DFT results

cubic ScAl₃ (100) deposited on monoclinic In₆S₇ (101) / r²SCAN+rVV10 / minimum atom–atom distance between film and substrate: 2.47 angstrom / interface dipole: -0.98 eV
orthorhombic CuTe (001) deposited on rhombohedral KLaTe₂ (0001) / r²SCAN+rVV10 / minimum atom–atom distance between film and substrate: 3.51 angstrom / interface dipole: 1.98 eV
orthorhombic CuTe (001) deposited on orthorhombic SiS₂ (010) / r²SCAN+rVV10 / minimum atom–atom distance between film and substrate: 3.74 angstrom / interface dipole: -0.03 eV
B₂₇-TiB (101) deposited on orthorhombic BaI₂ (001) / r²SCAN+rVV10 / minimum atom–atom distance between film and substrate: 2.85 angstrom / interface dipole: 1.44 eV
bcc W (100) deposited on 6H SiC (10-10) / r²SCAN+rVV10 / minimum atom–atom distance between film and substrate: 2.13 angstrom / interface dipole: -1.00 eV
P63/mmc Mg(10-11) on I4/mmm Tb2O2Te(102) / r²SCAN+rVV10 / minimum atom–atom distance between film and substrate: 1.99 angstrom / interface dipole: 1.54 eV
cubic PtSn₂ (111) deposited on tetragonal Cu₂WS₄ (001) / r²SCAN+rVV10 / minimum atom–atom distance between film and substrate: 2.87 angstrom / interface dipole: -0.20 eV
rhombohedral Bi₄Se₃ (0001) deposited on rhombohedral MoS₂ (0001) / r²SCAN+rVV10 / minimum atom–atom distance between film and substrate: 3.44 angstrom / interface dipole: -0.35 eV
Pmmn Cu3Al(100) on P-1 HfZrO4(101) [baddeleyite (-101)] / r²SCAN+rVV10 / minimum atom–atom distance between film and substrate: 1.82 angstrom / interface dipole: 1.18 eV
cubic ZrN (100) deposited on orthorhombic SrSi₆N₈ (100) / r²SCAN+rVV10 / minimum atom–atom distance between film and substrate: 1.81 angstrom / interface dipole: -1.98 eV
P63/mmc Pr(0001) on Fddd Sc2S3(001) / r²SCAN+rVV10 / minimum atom–atom distance between film and substrate: 2.73 angstrom / interface dipole: -0.88 eV
cubic Ni₃Ge (100) deposited on orthorhombic TiP₂S₆ (110) / r²SCAN+rVV10 / minimum atom–atom distance between film and substrate: 2.10 angstrom / interface dipole: -0.78 eV